Sc5Ag4In (P4/mmm) by mBEEF → E_form -0.44 eV per atom
Mg1 Mo2 O8 Zn1 (P2, No. 3), under +0.75% shear between [010] and [001] by r2SCAN → CBM effective mass 1.45 mₑ
Nb3 S5 Se3 Sn1 (P3m1, No. 156), at 0.5 gigapascals by rev-vdW-DF2 → volume 20.8 Å³ per atom
Ca2 Cu2 O2 S2 Zn1 (I4/mmm, No. 139), (100) in-plane biaxial strain of -1.5% by r2SCAN → calculated VBM–CBM gap 1.20 eV
Mn4Fe4Ni (I4/mmm) by PBEsol → E_form 0.09 eV per atom
C2 Ga2 Mn1 V3 (P3m1, No. 156) by PBEsol+DMFT → maximum PM-phase persistent d-shell moment 1.644 μ_B, largest instantaneous d-electron local moment 2.471 μ_B
C6H3F3 (C2/c, No. 15), at 3 gigapascals by HSE06+D3(BJ) (remark: doubtful) → hole effective mass mh* harmonically averaged over directions 5.002 mₑ
Ca1 Pt2 Si1 Zn1 (P4/nmm, No. 129) by r2SCAN → density of states N(E) averaged over approximately EF ± 0.2 eV 0.416 states/eV per atom, elastic constant C11 152.1 GPa, elastic constant C12 72.06 GPa, elastic constant C13 122.2 GPa, elastic constant C33 177.8 GPa, elastic constant C44 42.46 GPa
Cr1 Pd3 Rh5 (Imm2, No. 44) by r2SCAN (remark: doubtful) → E_form -0.01 eV per atom
Ag3 Co3 Cu1 Rh1 (P-4m2, No. 115), (110) in-plane biaxial strain of -1.5% by PBEsol → a 3.833 Å, c-axis lattice parameter 7.155 Å, D_calc 10.54 g/cc, mean distance to the closest neighbouring atom 2.567 Å, smallest first-neighbour distance of rhodium 2.668 Å, first-shell Rh bond distance (max.) 2.752 Å
C1 N1 Nb1 Ta1 (C2/m, No. 12) by PBEsol → volume 10.8 Å³ per atom
Ba3 Na1 O9 Ta2 (P-3m1, No. 164), under +3.6% shear between [1-100] and [11-20] by r2SCAN → calculated VBM–CBM gap 0.00 eV